Calculated properties

When charge-compensated Gd/Si co-doped polar orthorhombic ZrO₂ (Pca2_1) with Gd on 12.5% and Si on 6.25% of cation sites and vacancies on 3.12% of O sites (unstressed, one Zr₂₆Gd₄Si₂O₆₂ SQS, uniform polarization inversion, SA-type oxygen displacement across the cation planes, Pbcm structure on the path) is calculated with r²SCAN+rVV10 (remark: not checked against measurements; the polar phase is strongly distorted), the polarization switching barrier is 171.8 meV per formula unit, the energy offset of the reversed-polarization state from the starting state, without dopant migration is 29.0 meV per formula unit and the Psp (half the switching charge along c) is 76.7 μC cm⁻².
We ran LDA on charge-compensated La/Ti co-doped polar orthorhombic Hf₀.₅Zr₀.₅O₂ (Pca2_1) with La on 12.5% and Ti on 6.25% of cation sites and vacancies on 3.12% of O sites (unstressed, one Hf₁₃Zr₁₃La₄Ti₂O₆₂ SQS, uniform polarization inversion, SA-type oxygen displacement across the cation planes, Pbcm structure on the path) (remark: not checked against measurements; includes an atom's hop to another site) and found that its polarization switching barrier is 178.1 meV per formula unit, its energy offset of the reversed-polarization state from the starting state, without dopant migration is 17.2 meV per formula unit and its Psp (half the switching charge along c) is 76.8 μC cm⁻².
When wurtzite AlN alloyed with B and Lu at 8.33% and 8.33% of the cation sites, respectively (zero stress, single Al₄₀B₄Lu₄N₄₈ SQS, lowest-energy unconstrained switching path found, 48 f.u. reversed) is calculated with r2SCAN (remark: not checked against measurements), the polarization switching barrier is 74.2 meV per formula unit.
When polar orthorhombic (Pca21) ZrO2 with La on 6.25% of the cation sites and compensating vacancies on 1.56% of the O sites, with the dopants filling adjacent cation planes in turn, normal to the polar phase's b axis (stress-free, Zr30La2O63 cell, lowest unconstrained path found for polarization reversal in 32 formula units) is calculated with r2SCAN (remark: not checked against measurements), the polarization switching barrier is 30.6 meV per formula unit.
We ran PBEsol on polar orthorhombic (Pca21) HfO2 with V on 6.25% of the cation sites and N on 3.12% of the anion sites (stress-free, one quasi-random Hf30V2O62N2 cell, lowest unconstrained path found for polarization reversal in 32 formula units) (remark: not checked against measurements; the saddle is unconfirmed) and found that its polarization switching barrier is 59.3 meV per formula unit.
When polar orthorhombic (Pca21) ZrO2 with Gd on 6.25% of the cation sites and compensating vacancies on 1.56% of the O sites ((001) film at +2% biaxial strain, one quasi-random Zr30Gd2O63 cell, uniform polarization reversal with oxygen crossing the cation planes, through Pbcm) is calculated with PBEsol (remark: not checked against measurements), the polarization switching barrier is 152.2 meV per formula unit, the energy offset of the reversed-polarization state from the starting state, without dopant migration is 12.4 meV per formula unit and the Psp (half the switching charge along c) is 69.2 μC cm⁻².
When wurtzite GaN containing 16.7 at.% gadolinium relative to total cations (zero stress, single Ga₄₀Gd₈N₄₈ SQS, lowest-energy unconstrained switching path found, 48 f.u. reversed) is calculated with PBEsol (remark: not checked against measurements), the polarization switching barrier is 85.1 meV per formula unit.
When Y-doped polar orthorhombic ZrO₂ (Pca2₁) with Y on 6.25% of cation sites, compensating vacancies on 1.56% of O sites, and the dopants filling adjacent cation planes normal to b in turn (zero stress, Zr₃₀Y₂O₆₃ supercell, homogeneous switching with the polar and spacer layers exchanging roles) is calculated with HSE06 on r²SCAN+rVV10 geometries (remark: not checked against measurements), the polarization switching barrier is 27.5 meV per formula unit.